Calculated properties

We ran HSE06 on Cu substituting for Zn (next to 4 Ca and 4 Sr) in SrCa3Zn2 [P4mm] (1 in 8) and found that its substitution energy is 0.47 eV. When Cd replacing Mg (Cd_Mg) (14-fold site) in Zn₃Mg₄ [P6/mmm] (site fraction 1/24) is calculated with r²SCAN+D3(BJ)-ATM, the substitution energy is 0.07 eV.